Simulation summary

Task: estimate the r²SCAN+rVV10 result for TiCl4 adsorbed on bare Si0.5Ge0.5(100), with buckled dimers (p(2×2)) (coverage 0.82 per nm², intact) (remark: partly dissociated, with a bond stretched by over 18%; one random arrangement of the alloy; at best metastable, as a reacted form is lower in r2SCAN+rVV10).
Answer: shortest bond from adsorbate Ti to surface Ge 2.63 Å, shortest bond from adsorbate Cl to surface Ge 2.34 Å, shortest bond from adsorbate Cl to surface Si 2.18 Å and largest Ti-Cl bond length change, adsorbed minus free molecule 0.404 Å